Computed values

Crystal  Space group  Method  Result
BaZn2SbAs  P4/nmm  DFT-HSE06  theoretical band gap with spin-orbit coupling 0.00 eV
LaAu2As2  Cmcm  DFT-HSE06  theoretical band gap with spin-orbit coupling 0.00 eV
Hf3GeC  Cmcm  DFT-r2SCAN  theoretical band gap with spin-orbit coupling 0.00 eV
FrZr2S4  P2/m  r²SCAN+rVV10  theoretical band gap with spin-orbit coupling 0.00 eV
SrAu2GaAl  P4/nmm  DFT-r2SCAN  theoretical band gap with spin-orbit coupling 0.00 eV
LaGaI  P-3m1  DFT-HSE06  theoretical band gap with spin-orbit coupling 0.00 eV
K2IrOs3O12  C2  DFT-r2SCAN  theoretical band gap with spin-orbit coupling 0.00 eV
Ca2Ni3CuSb4  P-4m2  DFT-r2SCAN  theoretical band gap with spin-orbit coupling 0.00 eV
Ag2Te2Se  C2/m  DFT-HSE06  theoretical band gap with spin-orbit coupling 0.00 eV
YCo2Sb2  I4/mmm  DFT-r2SCAN  theoretical band gap with spin-orbit coupling 0.00 eV
BaPbZn2F8  I-4  DFT-HSE06  theoretical band gap with spin-orbit coupling 6.19 eV; theoretical least direct gap with spin-orbit coupling 6.19 eV
KTl2NpCl8  P2/m  r²SCAN+rVV10  theoretical band gap with spin-orbit coupling 0.00 eV
ordered YSb0.2P0.8  R-3m  DFT-HSE06  theoretical band gap with spin-orbit coupling 0.00 eV
Ta8Pt  Fmmm  DFT-r2SCAN  theoretical band gap with spin-orbit coupling 0.00 eV
Ca2IrAu  P4/mmm  DFT-r2SCAN  theoretical band gap with spin-orbit coupling 0.00 eV
Zr10CrSb5  I422  DFT-r2SCAN  theoretical band gap with spin-orbit coupling 0.00 eV
NaPu2F8  P-1  r²SCAN+U  theoretical band gap with spin-orbit coupling 0.00 eV
Ba6BiI5  C2/m  r²SCAN+rVV10  theoretical band gap with spin-orbit coupling 0.00 eV
Mn4Pd4Pt5  I4/m  DFT-r2SCAN  theoretical band gap with spin-orbit coupling 0.00 eV
HgPaCl2  R-3m  r²SCAN+rVV10  theoretical band gap with spin-orbit coupling 0.00 eV
LaMg11Pt  C2/m  DFT-r2SCAN  theoretical band gap with spin-orbit coupling 0.00 eV
Hf6AuAl2  P-62m  DFT-r2SCAN  theoretical band gap with spin-orbit coupling 0.00 eV
Ta6Mo5Au  Immm  DFT-r2SCAN  theoretical band gap with spin-orbit coupling 0.00 eV
BaSr2Sn6  P6/mmm  DFT-r2SCAN  theoretical band gap with spin-orbit coupling 0.00 eV